Computed values

Q: What does DFT (PBEsol) give for MgHfPd2 [Cmmm]?
A: The calculated electronic band gap is 0.00 eV.

Q: What does hybrid DFT (HSE06) give for SnMgAs2 [No. 33] (on the lattice of MgGeAs2)?
A: The calculated electronic band gap is 1.79 eV.

Task: estimate the TASK result for ordered Mg0.75Hg0.25Se [No. 215].
Answer: calculated electronic band gap 2.58 eV

Q: What does r2SCAN0 give for CdPb3STe3 [No. 160]?
A: The calculated electronic band gap is 1.64 eV.

Task: estimate the optB88-vdW result for BiInCd2 [No. 123].
Answer: calculated electronic band gap 0.00 eV

Q: What does hybrid DFT (HSE06) give for Zn3CdSTe3 [Cm]?
A: The calculated electronic band gap is 1.93 eV.

Task: estimate the r2SCAN+SOC result for ZnMn3C [No. 221] (-2.4% biaxial strain in the (110) plane).
Answer: calculated electronic band gap 0.00 eV

Task: estimate the DFT-LDA result for RuMoTi2 [No. 225].
Answer: calculated electronic band gap 0.00 eV